Crystal; Space group; Case; Functional; Remark; Result
BiSnAu2; Pmmn; (100)-oriented surface, film 6.6 angstroms in thickness; r2SCAN+SOC; -; electronic density of states near the Fermi level (within about 0.2 eV) 0.567 states/eV per atom
ZnTe; P6422; Mo substituting for Zn, 1 in 12; SevenNet-0 (machine-learned potential); -; substitutional energy 1.1 eV
GaNi2La2; Cmmm; neutral antisite Ni on the Ga sublattice (Ni_Ga), 30-atom cell, μ_i = μ_i(pure element); MACE-MPA-0 (machine-learned potential); -; E_form 1.0 eV
NiRuTa2Si2; R3m; neutral Ta-site vacancy (V_Ta) (next to 1 Ni and 3 Ru), calculated in a cell of 24 atoms; optB88-vdW; doubtful: the moment doesn't fit the electron count, so bands are partly filled on this k-mesh; "cell spin magnetic moment 0.677 μ_B; largest single-site spin moment (m_max) 0.111 μ_B"
SrLi4As2; R-3m; (11-20)-oriented surface, film 8.7 angstroms in thickness; HSE; -; IP 4.1 eV
In3GaAl4As8; Pm; neutral Al vacancy (site 1 of 4), 32-atom cell, from the pure elements; optB88-vdW; doubtful: it includes the strain energy of another functional's geometry; E_form 3.7 eV
Al2CoY; -; thin film exposing the (001) face, ≈14-Å-thick layer; GGA-PBEsol; -; vacuum work function 4.0 eV
AlLaB2O6; R-3; S replacing O (S_O), doped with 4.17% sulfur; DSH; -; "calculated largest spacing between adjacent energy levels near the Fermi level 7.506 eV; calculated energy of the lowest unoccupied state relative to the highest occupied state 7.506 eV"
scheelite-type VGdO4; -; (001)-oriented surface, film 5.6 angstroms in thickness; GGA-PBEsol; -; surface energy σ 0.7 J/m^2
Y3Zn; P4/mmm; Ga substituting for Zn, 1 in 8; GGA-PBEsol; -; electronic density of states near the Fermi level (within about 0.4 eV) 1.230 states/eV per atom
CrBaS2; P4/nmm; (100)-oriented surface, film 9.1 angstroms in thickness; GGA-PBEsol; -; "electronic density of states near the Fermi level (within about 0.2 eV) 0.371 states/eV per atom; DOS spin polarization near E_F 95.75 %; largest single-site spin moment (m_max) 3.403 μ_B"
SnY6P2S3; P-1; neutral H at an interstitial site (H_i), calculated in a cell of 36 atoms; r²SCAN; -; largest atomic shift in the host crystal 0.070 Å